Crystal	Space group	System	Theory	Ionization energy [eV]
Na4InBr5 (100)	I4/m	slab thickness = 9.6 Å	r2SCAN+D4	5.10
CsCeS2 (11-20)	R-3m	slab thickness = 4.2 Å	rMS-RPBEl	2.41
TiSi2C3 (100)	Imm2	slab thickness = 9.4 Å	BLYP	4.17
Na2TiTeO6 (11-20)	R-3	slab thickness = 8.1 Å	r2SCAN meta-GGA	7.03
Bi3SbS6	-	(110) film, around 8 Å in thickness, indices relative to the ordered structure's axes, outermost S exchanged for O	HSEsol	5.39
cubic potassium germanium fluoride (110)	-	slab thickness = 11.6 Å	HISS	11.14
MgCdSTe (11-20)	R3m	slab thickness = 4.3 Å	r2SCAN+D3(BJ)-ATM	6.16
orthorhombic plumbous chloride (110)	-	slab thickness = 5.4 Å	HSEsol	7.52
Na2Li2SrP2 (11-20)	R-3m	slab thickness = 4.4 Å	r2SCAN meta-GGA	2.91
KGeVCl6 (11-20)	P312	slab thickness = 6.5 Å	r2SCAN meta-GGA	6.16
GaAlSb2 (100)	Pmn2_1	slab thickness = 4.3 Å	MS1	5.38
AgAsO3 (11-20)	R-3	slab thickness = 9.8 Å	r2SCAN meta-GGA	6.48
AlHfNbO6 (100)	P4_2nm	slab thickness = 7.0 Å	r2SCAN meta-GGA	7.72
NaLiO2 (11-20)	P6_3/mmc	slab thickness = 6.6 Å	HSE06 hybrid DFT	4.65
Mg2SeTe	P3m1	(11-20) surface, 11.0 Å film	HISS	6.65
MgSc2SnO6	-	(10-10) film, thickness: approx. 9 Å, indexing: ordered cell	DFT (PBEsol)	5.38